First-principles data

formula & symmetry & system & method & remark & calculated band gap [eV] \\
\hline
tetragonal AlH$_{4}$Na & - & (101) face, d$_{slab}$ = 9.0 Å & GW (G₀W₀@PBEsol) & doubtful & 7.24 \\
NaCuZrTe3 & Pnma & (100) surface, 14.7 Å film & HSE06 & - & 0.59 \\
Cu$_{3}$ScY$_{2}$ & P4/mmm & (101) face, d$_{slab}$ = 15.9 Å & PBEsol & - & 0.00 \\
SiTe2 & P21/c & sheet, 2 layers & HSE03 & - & 1.75 \\
Ge$_{4}$Hf$_{2}$Ti$_{3}$ & P2$_{1}$/c & (100) face, d$_{slab}$ = 12.9 Å & HSE06 & - & 0.00 \\
MgSc2Hf & P4/mmm & (110) surface, 6.8 Å film & WC & - & 0.00 \\
Cd$_{2}$HgSSe$_{2}$ & Cmc2$_{1}$ & (010) face, d$_{slab}$ = 3.7 Å & PBEsol & - & 1.47 \\
Al$_{4}$CoGe$_{2}$Y$_{2}$ & I4/mmm & (101) face, d$_{slab}$ = 8.0 Å & vdW-DF-C09 & - & 0.00 \\
ScZn$_{5}$Zr$_{2}$ & I4/mmm & (100) face, d$_{slab}$ = 8.9 Å & HISS & - & 0.00 \\
AuIr$_{2}$Mg$_{3}$Y$_{3}$ & P$\bar{6}$2m & (10$\bar{1}$0) face, d$_{slab}$ = 6.4 Å & HSE06 & - & 0.00 \\
GaMg$_{8}$ & I4/mmm & (001) face, d$_{slab}$ = 4.4 Å & r2SCAN & - & 0.00 \\
P$_{2}$RuSc$_{6}$ & P$\bar{6}$2m & (10$\bar{1}$0) face, d$_{slab}$ = 18.5 Å & r2SCAN+rVV10+SOC & - & 0.00 \\
AlAsInSb & R3m & (11$\bar{2}$0) face, d$_{slab}$ = 10.8 Å & HSE06 & - & 1.16 \\
InLaPdPt & P6$_{3}$mc & - & PBEsol+DMFT & - & 0.00 \\
Sr2Pd2Bi3 & C2/m & - & HSE06 & - & 0.00 \\
Cu$_{2}$O$_{5}$Sr$_{3}$ & Immm & (010) face, d$_{slab}$ = 7.8 Å & HSE06 & - & 0.64 \\
Ge$_{3}$Y$_{2}$Zn$_{6}$ & P$\bar{6}$2m & (10$\bar{1}$0) face, d$_{slab}$ = 6.5 Å & HSE06 & - & 0.00 \\
PtS$_{6}$Sn$_{2}$ & R$\bar{3}$ & 2D sheet, 1 layer thick & LDA & - & 2.09 \\
Ti3Ni3GeSi2 & - & (10-10) film, about 10 Å thick (on the ordered crystal's own axes), with Pb for the outermost Si & HSE06 & - & 0.00 \\
HgPSb & P3m1 & (11$\bar{2}$0) face, d$_{slab}$ = 9.6 Å & EV93 & - & 0.15 \\
Fe2GeO5 & Cmcm & (001) surface, 14.2 Å film & HSE12 & - & 2.59 \\
Si$_{6}$VW$_{2}$ & I4/mmm & (110) face, d$_{slab}$ = 9.0 Å & HSE06 & - & 0.00 \\
Al$_{6}$Rh$_{5}$Ru & Immm & (001) face, d$_{slab}$ = 6.3 Å & HSE03 & - & 0.00 \\
AlN$_{5}$Sc$_{2}$Y$_{2}$ & C2/m & (100) face, d$_{slab}$ = 9.4 Å & r2SCAN+SOC & - & 0.00 \\